DFT results

Within DFT (r2SCAN), monoclinic Sr$_{2}$Pb$_{3}$GeSb$_{3}$As (Cm) is found to have a Γ-point frequency of the computational cell's topmost phonon branch of 167.0 cm⁻¹ and an energy of mixing ΔE$_{mix}$ (reference states: Sr$_{2}$Ge$_{4}$Sb$_{3}$As and Sr$_{2}$Pb$_{4}$Sb$_{3}$As, both in space group Cm) of -1.109 meV atom⁻¹.
triclinic ordered Ga$_{2}$Te$_{2.5}$Se$_{0.5}$ (P1) was studied in DFT (PBEsol), where its Γ-point frequency of the computational cell's topmost phonon branch equals 255.6 cm⁻¹, its energy of mixing ΔE$_{mix}$ (reference states: Ga$_{2}$Se$_{3}$ and Ga$_{2}$Te$_{3}$, both in space group Cc) equals 4.834 meV atom⁻¹ and its m$_{h}$* (harmonic average over directions) equals 0.215 mₑ.
Within PET-OMAD-S (machine-learned potential), orthorhombic Sc$_{2}$Al$_{2}$AsS$_{3}$ (Imm2) is found to have a Γ-point frequency of the computational cell's topmost phonon branch of 312.2 cm⁻¹ and an energy of mixing ΔE$_{mix}$ (reference states: Sc$_{4}$AsS$_{3}$ and Al$_{4}$AsS$_{3}$, both in space group I4/mmm) of 111.4 meV atom⁻¹.
Cs2NaAsCl6 (Fm-3m) was studied in hybrid DFT (HSE06), where its Γ-point frequency of the computational cell's topmost phonon branch equals 274.3 cm⁻¹.
orthorhombic LiFeF$_{4}$ (Cmmm) ([100] axis strained uniaxially by +0.8%) was studied in DFT (PBEsol), where its Γ-point frequency of the computational cell's topmost phonon branch equals 523.3 cm⁻¹, its largest atomic spin magnetic moment equals 3.919 Bohr magnetons, its strain-induced change in total energy equals 0.328 meV atom⁻¹ and its uniaxial stress (tension positive) equals 1.191 GPa.
orthorhombic Ba$_{2}$ScAsS$_{3}$O$_{3}$ (Fmm2) was studied in SevenNet-0 (machine-learned potential), where its Γ-point frequency of the computational cell's topmost phonon branch equals 675.7 cm⁻¹.
Within DFT (r2SCAN), orthorhombic Hf$_{4}$N$_{4}$SO (Cmmm) is found to have a Γ-point frequency of the computational cell's topmost phonon branch of 802.1 cm⁻¹.
Within DFT (r2SCAN), tetragonal La$_{2}$TaVO$_{8}$ (I$\bar{4}$m2) is found to have a Γ-point frequency of the computational cell's topmost phonon branch of 908.6 cm⁻¹ and an energy of mixing ΔE$_{mix}$ (reference states: LaVO$_{4}$ and LaTaO$_{4}$, both in space group I41/amd) of 2.448 meV atom⁻¹.
Within PET-OMAD-S (machine-learned potential), orthorhombic Ba$_{2}$CaZn (Cmm2) is found to have a Γ-point frequency of the computational cell's topmost phonon branch of 141.9 cm⁻¹.
Within DFT (PBEsol), trigonal KRbSnCl$_{6}$ (P3m1) is found to have a Γ-point frequency of the computational cell's topmost phonon branch of 298.8 cm⁻¹.
orthorhombic ordered Ba$_{2}$Sb$_{0.75}$P$_{0.25}$ (Amm2) was studied in DFT (PBEsol), where its Γ-point frequency of the computational cell's topmost phonon branch equals 162.0 cm⁻¹.
Within DFT (PBEsol), monoclinic Cd$_{2}$HgS$_{2}$Se (Cm) (remark: doubtful: it relaxed to a cell whose proportions differ from the given one's by over 8%) is found to have a Γ-point frequency of the computational cell's topmost phonon branch of 283.1 cm⁻¹.
cubic Cr$_{3}$PdN (Pm$\bar{3}$m) was studied in MACE-MPA-0 (machine-learned potential), where its Γ-point frequency of the computational cell's topmost phonon branch equals 492.1 cm⁻¹.
LuNbS4 (I41/a) was studied in PET-OMAD-S (machine-learned potential), where its Γ-point frequency of the computational cell's topmost phonon branch equals 400.3 cm⁻¹.
Within DFT (PBEsol), tetragonal NaAgCl$_{2}$ (P$\bar{4}$m2) is found to have a Γ-point frequency of the computational cell's topmost phonon branch of 216.7 cm⁻¹.
MgCdSe2 (I-42d) was studied in MACE-MPA-0 (machine-learned potential), where its Γ-point frequency of the computational cell's topmost phonon branch equals 255.1 cm⁻¹.
Pd2Te2IBr3 (Pm) was studied in r²SCAN+D3(BJ), where its Γ-point frequency of the computational cell's topmost phonon branch equals 218.8 cm⁻¹.
Within SevenNet-l3i5 (machine-learned potential), monoclinic WNb (P2$_{1}$/m) is found to have a Γ-point frequency of the computational cell's topmost phonon branch of 222.5 cm⁻¹.
Within DFT-LDA, monoclinic PoSe$_{2}$ (C2/m) is found to have a Γ-point frequency of the computational cell's topmost phonon branch of 194.5 cm⁻¹.
monoclinic Ga$_{2}$SbTeSe$_{3}$ (Cm) was studied in PET-MAD-S 1.6 (machine-learned potential), where its Γ-point frequency of the computational cell's topmost phonon branch equals 270.0 cm⁻¹.
Within r²SCAN+D3(BJ), Mg3Nb2O8 (R-3m) is found to have a Γ-point frequency of the computational cell's topmost phonon branch of 870.1 cm⁻¹.
Within DFT (PBEsol), rhombohedral ordered Sn$_{0.75}$Ge$_{0.25}$Te (R3m) is found to have a Γ-point frequency of the computational cell's topmost phonon branch of 112.2 cm⁻¹ and an energy of mixing ΔE$_{mix}$ (reference states: GeTe and SnTe, both in space group R3m) of 16.50 meV atom⁻¹.
InAl2Ga4P4Sb3 (Cm) was studied in hybrid DFT (HSE06), where its Γ-point frequency of the computational cell's topmost phonon branch equals 427.3 cm⁻¹ and its energy of mixing ΔE$_{mix}$ (reference states: InGa$_{6}$P$_{4}$Sb$_{3}$ and InAl$_{6}$P$_{4}$Sb$_{3}$, both in space group Cm) equals -8.366 meV atom⁻¹.
monoclinic BaAs$_{3}$ (P2$_{1}$/c) was studied in DFT (PBEsol), where its Γ-point frequency of the computational cell's topmost phonon branch equals 253.5 cm⁻¹.